{"formula": "As2Br3Cl3I6Sb2", "case": "sheet", "xc": "PBE", "energy of mixing from AsSbCl3I3 and AsSbBr3I3 as such sheets [meV/atom]": 1.136}